First-principles data

PBEsol gives monoclinic TiPbGe2O7 (C2, #5) a hole mass (harmonic mean over directions) of 1.556 m_e. r2SCAN predicts that Al3NbO7 (Pnma) (remark: doubtful) has a hole mass (harmonic mean over directions) of 4.009 m_e. PBEsol+D3(BJ) gives monoclinic ordered Cd0.125Hg0.375Mg0.5S0.25Se0.75 (Cm, #8) a hole mass (harmonic mean over directions) of 0.230 m_e. SCAN predicts that tetragonal calcium titanate perovskite (remark: doubtful) has a hole mass (harmonic mean over directions) of 1.896 m_e. GLLB-SC gives orthorhombic Ti2ZrBa3O9 (Amm2, #38) (at 12 GPa) (remark: doubtful) a hole mass (harmonic mean over directions) of 0.903 m_e. PBEsol gives tetragonal Be4CdS2Se3 (I-4m2, #119) a hole mass (harmonic mean over directions) of 0.711 m_e, a shear modulus (Hill average) of 41.32 GPa, a Young's modulus (Hill average) of 105.5 GPa, an elastic constant C11 of 142.8 GPa and an elastic constant C12 of 29.43 GPa. OFR2 gives monoclinic In2MgSe2Te2 (C2, #5) (-2.4% biaxial strain in the (001) plane) a hole mass (harmonic mean over directions) of 0.287 m_e. PBEsol gives BaSrNb4O12 (P2/m) (-2.4% biaxial strain in the (100) plane) (remark: doubtful) a hole mass (harmonic mean over directions) of 1.777 m_e.